Ti3Pd5 (P4/mmm) by PBE (remark: doubtful: it includes the strain energy of another functional's geometry) → E_f -0.59 eV/atom